Within ωB97M-V//ωB97X-D3(BJ), the gas-phase dissociative electron attachment e⁻ + Y(OEt)3 → Y(OEt)2 + OEt⁻ (remark: not checked against measurements) is found to have a thermodynamic threshold (T = 0 K) of 3.18 eV. Within PBE0-D3(BJ)//ωB97X-D3(BJ), the gas-phase dissociative electron attachment e⁻ + GeCl3(hfac) → GeCl2(hfac) + Cl⁻ (hfac: hexafluoroacetylacetonato) (remark: not checked against measurements) is found to have a thermodynamic threshold (T = 0 K) of -0.72 eV. the gas-phase dissociative electron attachment e⁻ + BMe2(Me-amd) → BMe(Me-amd)⁻ + CH3 (Me-amd: N,N'-dimethylacetamidinato) was studied in ωB97M-V//ωB97X-D3(BJ) (remark: not checked against measurements), where its thermodynamic threshold (T = 0 K) equals 3.32 eV. the gas-phase dissociative ionization e⁻ + MnCp(C2H4)(CO)2 → MnCp(CO)2 + C2H4⁺ + 2 e⁻ was studied in r2SCAN-D4//ωB97X-D3(BJ) (remark: not checked against measurements; the double hybrid and the other functionals disagree; a ground state's spin is unsure), where its thermodynamic threshold (T = 0 K) equals 11.64 eV. Within PBE0-D3(BJ)//ωB97X-D3(BJ), the gas-phase dissociative electron attachment e⁻ + BMe3(PMe3) → BMe2(PMe3)⁻ + CH3 (remark: not checked against measurements) is found to have a thermodynamic threshold (T = 0 K) of 3.86 eV. Within PBE0-D3(BJ)//ωB97X-D3(BJ), the gas-phase dissociative electron attachment e⁻ + CrO2(OH)(OiPr) → CrO2(OiPr) + OH⁻ (remark: not checked against measurements; the double hybrid and the other functionals disagree) is found to have a thermodynamic threshold (T = 0 K) of 1.73 eV. the gas-phase dissociative ionization e⁻ + GeCl3(hfac) → GeCl2(hfac) + Cl⁺ + 2 e⁻ (hfac: hexafluoroacetylacetonato) was studied in PBE0-D3(BJ)//ωB97X-D3(BJ) (remark: not checked against measurements), where its thermodynamic threshold (T = 0 K) equals 15.77 eV. the gas-phase dissociative electron attachment e⁻ + Te(NHMe)(NEtMe) → Te(NHMe)⁻ + NEtMe was studied in r2SCAN-D4//ωB97X-D3(BJ) (remark: not checked against measurements), where its thermodynamic threshold (T = 0 K) equals 0.03 eV. Within ωB97M-V//ωB97X-D3(BJ), the gas-phase dissociative ionization e⁻ + SbMe2(OiPr) → SbMe(OiPr) + CH3⁺ + 2 e⁻ (remark: not checked against measurements) is found to have a thermodynamic threshold (T = 0 K) of 12.25 eV. Within PBE0-D3(BJ)//ωB97X-D3(BJ), the gas-phase dissociative ionization e⁻ + PtHMe(cod) → PtHMe + cod⁺ + 2 e⁻ (cod: 1,5-cyclooctadiene) (remark: not checked against measurements) is found to have a thermodynamic threshold (T = 0 K) of 11.01 eV. Within CCSD(T)//ωB97X-D3(BJ), the gas-phase dissociative electron attachment e⁻ + Mg(EtCp)F → Mg(EtCp) + F⁻ (remark: not checked against measurements) is found to have a thermodynamic threshold (T = 0 K) of 2.79 eV. Within B2GP-PLYP-D3(BJ)//ωB97X-D3(BJ), the gas-phase dissociative ionization e⁻ + AsMe2(OSiMe3) → AsMe(OSiMe3)⁺ + CH3 + 2 e⁻ (remark: not checked against measurements) is found to have a thermodynamic threshold (T = 0 K) of 9.72 eV.